DFT results

one Y atom on a free-standing pristine PtS2 monolayer with the octahedral 1T structure was studied in HSE06+rVV10 on r2SCAN+rVV10 geometries (remark: not checked against measurements), where its barrier to pass through the sheet from its deepest site equals 3.10 eV.
Within RPBE on r2SCAN+rVV10 geometries, Sc (single atom) / free-standing pristine 1L GaS (remark: not checked against measurements; the highest hop lies on one face, not in the crossing; a lower state that displaces an atom of the sheet isn't counted) is found to have a barrier to pass through the sheet from its deepest site of 1.59 eV.
Within HSE06+rVV10 on r2SCAN+rVV10 geometries, one Ir atom on free-standing pristine monolayer GaS (remark: not checked against measurements) is found to have a barrier to pass through the sheet from its deepest site of 2.76 eV.
Within HSE06+rVV10 on r2SCAN+rVV10 geometries, one rhodium atom on free-standing monolayer 1H-WS2 with one tungsten vacancy (remark: not checked against measurements; leaving the opening costs more) is found to have a barrier to pass through the sheet from its deepest site of 4.14 eV.
single Pt atom on free-standing monolayer 1H-MoS2 with a V_MoS3 vacancy complex (one Mo and three neighbouring S, cut from the upper face) was studied in HSE06+rVV10 on r2SCAN+rVV10 geometries (remark: not checked against measurements; leaving the opening costs more), where its barrier to pass through the sheet from its deepest site equals 2.04 eV.
Within HSE06+rVV10 on r2SCAN+rVV10 geometries, an isolated Ir atom on suspended defect-free single-layer 2H-MoS2, strained 6% biaxially in tension (remark: not checked against measurements) is found to have a barrier to pass through the sheet from its deepest site of 1.68 eV.
Within rev-vdW-DF2 on r2SCAN+rVV10 geometries, lone Re atom on a substrate-free pristine 1H-MoSe2 single layer (remark: not checked against measurements) is found to have a barrier to pass through the sheet from its deepest site of 1.28 eV.
lone Ti atom on a substrate-free pristine 1H-MoTe2 single layer was studied in HSE06+rVV10 on r2SCAN+rVV10 geometries (remark: not checked against measurements; assumes that the spin changes freely), where its barrier to pass through the sheet from its deepest site equals 3.61 eV.
Within HSE06+rVV10 on r2SCAN+rVV10 geometries, lone Mo atom on a substrate-free pristine 1H-MoTe2 single layer (remark: not checked against measurements; assumes that the spin changes freely) is found to have a barrier to pass through the sheet from its deepest site of 4.26 eV.
Ta (single atom) / free-standing pristine 1L GaS was studied in rev-vdW-DF2 on r2SCAN+rVV10 geometries (remark: not checked against measurements; a lower state that displaces an atom of the sheet isn't counted), where its barrier to pass through the sheet from its deepest site equals 1.29 eV.
an Co atom adsorbed on divacancy-defective free-standing graphene was studied in HSE06+rVV10 on r2SCAN+rVV10 geometries (remark: not checked against measurements; leaving the opening costs more), where its barrier to pass through the sheet from its deepest site equals 0.21 eV.
Within r2SCAN+rVV10, single Ta atom on suspended monolayer h-BN with a six-atom nanopore (one ring missing), 6 rim atoms each saturated by one H (remark: not checked against measurements; leaving the opening costs more; a lower state that displaces an atom of the sheet isn't counted) is found to have a barrier to pass through the sheet from its deepest site of 0.32 eV.
Within RPBE on r2SCAN+rVV10 geometries, single Au atom on free-standing monolayer 1H-MoS2 with a V_MoS3 vacancy complex (one Mo and three neighbouring S, cut from the upper face) (remark: not checked against measurements; leaving the opening costs more) is found to have a barrier to pass through the sheet from its deepest site of 0.73 eV.
Within HSE06+rVV10 on r2SCAN+rVV10 geometries, one Mg atom on free-standing graphene with a divacancy (remark: not checked against measurements; leaving the opening costs more) is found to have a barrier to pass through the sheet from its deepest site of 0.90 eV.
one Sn atom on a free-standing pristine PtSe2 monolayer with the octahedral 1T structure was studied in HSE06+rVV10 on r2SCAN+rVV10 geometries (remark: not checked against measurements), where its barrier to pass through the sheet from its deepest site equals 2.35 eV.
Within r2SCAN+rVV10, Co adatom on a free-standing GaS monolayer containing a single top-layer S vacancy (remark: not checked against measurements; leaving the opening costs more) is found to have a barrier to pass through the sheet from its deepest site of 3.13 eV.
Within rev-vdW-DF2 on r2SCAN+rVV10 geometries, Ru adatom on a free-standing InSe monolayer containing a single top-layer Se vacancy (remark: not checked against measurements; assumes that the spin changes freely; leaving the opening costs more) is found to have a barrier to pass through the sheet from its deepest site of 4.28 eV.
one Rh atom on free-standing pristine monolayer 1H-MoS2, at 6% biaxial tension was studied in RPBE on r2SCAN+rVV10 geometries (remark: not checked against measurements), where its barrier to pass through the sheet from its deepest site equals 1.22 eV.
Within rev-vdW-DF2 on r2SCAN+rVV10 geometries, one Al atom on free-standing monolayer InSe with one Se vacancy in the upper face (remark: not checked against measurements; a lower state that displaces an atom of the sheet isn't counted) is found to have a barrier to pass through the sheet from its deepest site of 1.15 eV.
Within r2SCAN+rVV10, a single Mo atom on free-standing graphene with a divacancy co-doped by N and O alternating over its 4 rim sites (remark: not checked against measurements; leaving the opening costs more; a lower state that displaces an atom of the sheet isn't counted) is found to have a barrier to pass through the sheet from its deepest site of 1.45 eV.
Au (single atom) / free-standing pristine 1L GaS was studied in r2SCAN+rVV10 (remark: not checked against measurements), where its barrier to pass through the sheet from its deepest site equals 1.66 eV.
W (single atom) / free-standing pristine 1L InSe was studied in HSE06+rVV10 on r2SCAN+rVV10 geometries (remark: not checked against measurements), where its barrier to pass through the sheet from its deepest site equals 2.63 eV.
a single Rh atom on free-standing graphene with a divacancy co-doped by N and O alternating over its 4 rim sites was studied in RPBE on r2SCAN+rVV10 geometries (remark: not checked against measurements; leaving the opening costs more), where its barrier to pass through the sheet from its deepest site equals 1.32 eV.
Within rev-vdW-DF2 on r2SCAN+rVV10 geometries, single Ga atom on free-standing monolayer 1H-WS2 with a V_WS3 vacancy complex (one W and three neighbouring S, cut from the upper face) (remark: not checked against measurements; leaving the opening costs more) is found to have a barrier to pass through the sheet from its deepest site of 0.70 eV.